crystal; space group; system; theory; result
In2AlP2As; P3m1; +1.5% (0001) biaxial strain; HSE06@PBE; calculated energy band gap 1.31 eV
Ru7Co; P4/mmm; +1.6% uniaxial deformation along [001]; GFN1-xTB (tight binding); "E(ε) − E(0) 3.021 meV per atom; axial stress under uniaxial loading (tensile positive) 3.936 GPa"
Ga2AlAs3; Imm2; +4.5% (001) biaxial strain; PBEsol; "unit-cell edge length a 4.209 angstrom; b-axis length 12.61 angstrom; cell length c 5.422 angstrom; crystallographic density Dx 4.514 g/cm3; average distance from each atom to its closest neighbor 2.498 angstrom; shortest bond length from Al to its first coordination sphere 2.495 angstrom"
FeB-type TiSi; -; -3% uniaxial deformation along [100]; r2SCAN; DOS near EF (about ±0.2 eV) 0.258 states/eV per atom